DFT results

## anatase cell of 8 TiO2 units with 4 In and 4 Sb occupying Ti positions, lowest in energy of the arrangements tried, relaxed to σij = 0, I-4m2 space group, indexed on the ideal anatase cell with a ≤ b
DFT (PBEsol) results
remark: the same calculation in r2SCAN+rVV10 missed its lab check
ω_soft (E ∥ a): 230 cm-1
soft-mode wavenumber along b: 230 cm-1
soft-mode frequency along the c axis: 229 cm-1
proportion of the ionic dielectric response along a arising from the soft phonon: 0.60
soft-mode share of the b-axis lattice permittivity: 0.60
ratio of the soft-mode dielectric strength to the ionic permittivity along c: 0.41

## (Al + Ta)-doped rutile TiO2 (8-f.u. cell, Ti sites substituted with 1 Al and 1 Ta), (110) film with in-plane lattice fixed to MoO2, most favorable arrangement found, space group Cm, No. 8, a ≤ b in the ideal rutile frame
DFT (PBEsol) results
remark: the same calculation in r2SCAN+rVV10 missed its lab check; for one orientation of the dopants; the cell is polar, so this may be a frozen ferroelectric's response; r2SCAN+rVV10 missed a lab check of how strain shifts anatase's soft mode; undoped rutile TiO2 comes out much too soft
ω_soft (E ∥ a): 35 cm-1
soft-mode wavenumber along b: 35 cm-1
soft-mode frequency along the c axis: 115 cm-1
proportion of the ionic dielectric response along a arising from the soft phonon: 0.21
soft-mode share of the b-axis lattice permittivity: 0.21
ratio of the soft-mode dielectric strength to the ionic permittivity along c: 0.29

## CaTiO3 crystallized in a perovskite lattice, (001) film at +2% biaxial strain, space group Pmn21, pseudocubic axes a ≤ b
DFT-LDA results
remark: the same calculation in r2SCAN+rVV10 missed its lab check; the cell is polar, so this may be a frozen ferroelectric's response; r2SCAN+rVV10 missed a lab check of how strain shifts anatase's soft mode
ω_soft (E ∥ a): 123 cm-1
soft-mode wavenumber along b: 123 cm-1
soft-mode frequency along the c axis: 156 cm-1
proportion of the ionic dielectric response along a arising from the soft phonon: 0.17
soft-mode share of the b-axis lattice permittivity: 0.17
ratio of the soft-mode dielectric strength to the ionic permittivity along c: 0.34

## Ruddlesden-Popper Sr2TiO4 with 1 Sr replaced by La and 1 Ti replaced by Al per 4 formula units, lowest arrangement found, stress-free, space group Pmm2, the ideal Ruddlesden-Popper cell's axes a ≤ b
DFT-LDA results
remark: the same calculation in r2SCAN+rVV10 missed its lab check
ω_soft (E ∥ a): 52 cm-1
soft-mode wavenumber along b: 52 cm-1
soft-mode frequency along the c axis: 233 cm-1
proportion of the ionic dielectric response along a arising from the soft phonon: 0.11
soft-mode share of the b-axis lattice permittivity: 0.11
ratio of the soft-mode dielectric strength to the ionic permittivity along c: 0.35

## SrTiO3 in the perovskite structure with 1 La and 1 Al substituting for Sr and Ti, respectively, per 4 f.u., lowest arrangement found, (111) film at +2% biaxial strain, space group P1, pseudocubic axes a ≤ b ≤ c
DFT-LDA results
remark: the same calculation in r2SCAN+rVV10 missed its lab check; functionals disagree on how polar it is; for one orientation of the dopants; the cell is polar, so this may be a frozen ferroelectric's response; r2SCAN+rVV10 missed a lab check of how strain shifts anatase's soft mode; omits the quantum motion that keeps real SrTiO3 non-polar
ω_soft (E ∥ a): 64 cm-1
soft-mode wavenumber along b: 64 cm-1
soft-mode frequency along the c axis: 138 cm-1
proportion of the ionic dielectric response along a arising from the soft phonon: 0.20
soft-mode share of the b-axis lattice permittivity: 0.52
ratio of the soft-mode dielectric strength to the ionic permittivity along c: 0.33

## rutile-phase TiO2 with 3 substitutional Ce on the Ti sublattice per 8-formula-unit supercell, one special quasirandom structure, relaxed to zero stress, C2, a ≤ b in the ideal rutile setting
DFT-LDA results
remark: the same calculation in r2SCAN+rVV10 missed its lab check; the cell is polar, so this may be a frozen ferroelectric's response; undoped rutile TiO2 comes out much too soft
ω_soft (E ∥ a): 68 cm-1
soft-mode wavenumber along b: 68 cm-1
soft-mode frequency along the c axis: 113 cm-1
proportion of the ionic dielectric response along a arising from the soft phonon: 0.11
soft-mode share of the b-axis lattice permittivity: 0.11
ratio of the soft-mode dielectric strength to the ionic permittivity along c: 0.13

## perovskite SrZrO3 with 4 Ba for Sr in 8 formula units, one quasi-random cell, stress-free, space group Pmm2, pseudocubic axes a ≤ b ≤ c
r²SCAN+rVV10 results
remark: this method missed its lab check
ω_soft (E ∥ a): 41 cm-1
soft-mode wavenumber along b: 71 cm-1
soft-mode frequency along the c axis: 74 cm-1
proportion of the ionic dielectric response along a arising from the soft phonon: 0.15
soft-mode share of the b-axis lattice permittivity: 0.13
ratio of the soft-mode dielectric strength to the ionic permittivity along c: 0.10

## anatase-type TiO2 doped with 1 Ti-site In and 1 O-site Cl per 8 formula units, space group P1, fully optimized lattice, most stable atomic arrangement found, axes referred to ideal anatase with a ≤ b
DFT-LDA results
remark: the same calculation in r2SCAN+rVV10 missed its lab check; functionals give different forms of the anatase cell; functionals disagree on how polar it is; the cell is polar, so this may be a frozen ferroelectric's response; one mode may be slightly unstable
ω_soft (E ∥ a): 65 cm-1
soft-mode wavenumber along b: 54 cm-1
soft-mode frequency along the c axis: 221 cm-1
proportion of the ionic dielectric response along a arising from the soft phonon: 0.12
soft-mode share of the b-axis lattice permittivity: 0.19
ratio of the soft-mode dielectric strength to the ionic permittivity along c: 0.21

## rutile TiO2, (001) film at +2% biaxial strain, space group I-4, the ideal rutile cell's axes a ≤ b
r²SCAN+rVV10 results
remark: this method missed its lab check; its symmetry isn't settled; r2SCAN+rVV10 missed a lab check of how strain shifts anatase's soft mode; undoped rutile TiO2 comes out much too soft
ω_soft (E ∥ a): 107 cm-1
soft-mode wavenumber along b: 107 cm-1
soft-mode frequency along the c axis: 126 cm-1
proportion of the ionic dielectric response along a arising from the soft phonon: 0.39
soft-mode share of the b-axis lattice permittivity: 0.39
ratio of the soft-mode dielectric strength to the ionic permittivity along c: 0.97

## SrTiO3 in the perovskite structure with 2 La and 2 Al substituting for Sr and Ti, respectively, per 8 f.u., one quasi-random cell, stress-free, space group Amm2, pseudocubic axes a ≤ b ≤ c
r²SCAN+rVV10 results
remark: this method missed its lab check; functionals disagree on whether it's polar; omits the quantum motion that keeps real SrTiO3 non-polar
ω_soft (E ∥ a): 48 cm-1
soft-mode wavenumber along b: 106 cm-1
soft-mode frequency along the c axis: 106 cm-1
proportion of the ionic dielectric response along a arising from the soft phonon: 0.92
soft-mode share of the b-axis lattice permittivity: 0.23
ratio of the soft-mode dielectric strength to the ionic permittivity along c: 0.23

## anatase TiO2 with 1 La for Ti and 1 Ta for Ti in 8 formula units, lowest arrangement found, stress-free, space group P1, the ideal anatase cell's axes a ≤ b
DFT (PBEsol) results
remark: the same calculation in r2SCAN+rVV10 missed its lab check; the cell is polar, so this may be a frozen ferroelectric's response
ω_soft (E ∥ a): 123 cm-1
soft-mode wavenumber along b: 127 cm-1
soft-mode frequency along the c axis: 232 cm-1
proportion of the ionic dielectric response along a arising from the soft phonon: 0.21
soft-mode share of the b-axis lattice permittivity: 0.15
ratio of the soft-mode dielectric strength to the ionic permittivity along c: 0.12

## K/Ta co-substituted Sr2TiO4 (Ruddlesden-Popper phase, 1 K replacing Sr and 1 Ta replacing Ti in 4 f.u.), lowest arrangement found, stress-free, space group Pmm2, the ideal Ruddlesden-Popper cell's axes a ≤ b
r²SCAN+rVV10 results
remark: this method missed its lab check
ω_soft (E ∥ a): 116 cm-1
soft-mode wavenumber along b: 116 cm-1
soft-mode frequency along the c axis: 240 cm-1
proportion of the ionic dielectric response along a arising from the soft phonon: 0.24
soft-mode share of the b-axis lattice permittivity: 0.24
ratio of the soft-mode dielectric strength to the ionic permittivity along c: 0.11